clean RuAl(110) surface, surface Ru atom (bonded to H, 6 Al and 4 Ru, and to C of the adsorbate; 0.1 Å above the adsorbate-free surface's top heavy atom) beside reacted HCOOH (split into CHO2 (on Al and Ru) and H (on Ru)), at a coverage of 1.00/nm²; RPBE ΔSCF on r2SCAN+rVV10 geometries (remark: its lab check passed, but had no case like this; other products may be lower); Ru 3d5/2 chemical shift referenced to the substrate's own Ru 3d5/2 line: 0.47 eV